When F_i^× in 3C-SiC (54-atom cell) is calculated with PBE (remark: doubtful: the moment doesn't fit the electron count, so bands are partly filled on this k-mesh), the net spin moment of the cell is 0.778 μB and the largest spin moment on one atom is 0.024 μB.
We ran PBE on a neutral Ge vacancy (site 10 of 15) in Ge15Si (P3m1) (48-atom cell) (remark: doubtful) and found that its net spin moment of the cell is 0.418 μB and its largest spin moment on one atom is 0.024 μB.
We ran PBE on Ti-site vanadium in TiBaO3 (Cmm2) (under +3% of biaxial strain in the (110) plane, 1 in 6) and found that its net spin moment of the cell is 0.999 μB.
We ran PBE on a neutral Na vacancy (site 2 of 3) in Na3GdBr6 (R3) (30-atom cell) (remark: doubtful) and found that its net spin moment of the cell is 21 μB and its largest spin moment on one atom is 6.764 μB.
We ran PBE+D3(BJ) on Sb_Te in a sheet of WSTe (8.33% Sb) (remark: doubtful) and found that its net spin moment of the cell is 0.000 μB and its largest spin moment on one atom is 0.000 μB.
When C_N (site 2 of 4) in AlGa5N6 (R3) (1 in 24) is calculated with r²SCAN, the net spin moment of the cell is 1 μB and the largest spin moment on one atom is 0.207 μB.
When Co substituting for Mn in LiMnPO4 (I-4) (1 in 5) is calculated with vdW-DF-cx, the net spin moment of the cell is 23 μB and the largest spin moment on one atom is 4.556 μB.
We ran r²SCAN on Sb_Ga^× (site 1 of 3) in Al2Ga3As4Sb (Cm) (30-atom cell) (remark: doubtful) and found that its net spin moment of the cell is 0.222 μB and its largest spin moment on one atom is 0.029 μB.
When a neutral Cu interstitial in rutile-type CaBr2 (P42/mnm) (24-atom cell) is calculated with PBE, the net spin moment of the cell is 1 μB and the largest spin moment on one atom is 0.719 μB.
We ran PBE on P_O in tetragonal ZrO2 (1 in 16) and found that its net spin moment of the cell is 1 μB and its largest spin moment on one atom is 0.300 μB.
When Zr_W in D019 Co3W (1 in 6) is calculated with PBE, the net spin moment of the cell is 6.497 μB and the largest spin moment on one atom is 0.480 μB.
We ran SCAN on v_Mg^× in TiInAlMgN4 (P3m1) (32-atom cell) (remark: doubtful: the moment doesn't fit the electron count, so bands are partly filled on this k-mesh) and found that its net spin moment of the cell is 1.763 μB and its largest spin moment on one atom is 0.357 μB.
When B_Ge in BaGeF6 (R-3m) (under +1.6% of biaxial strain in the (0001) plane, 1 in 4) is calculated with PBE, the net spin moment of the cell is 1 μB and the largest spin moment on one atom is 0.283 μB.
When v_Al^× (site 2 of 3) in Al5ScN6 (R3) (24-atom cell) is calculated with r²SCAN, the net spin moment of the cell is 3.001 μB.
When O_P in B3P2N (Cmc2_1) (1 in 16) is calculated with PBEsol, the net spin moment of the cell is 1 μB and the largest spin moment on one atom is 0.129 μB.
When Ge_Ga (site 2 of 8) in Ga8Te2Se3S3 (P3m1) (1 in 24) is calculated with r2SCAN+D3(BJ) (remark: doubtful), the net spin moment of the cell is 0.250 μB and the largest spin moment on one atom is 0.031 μB.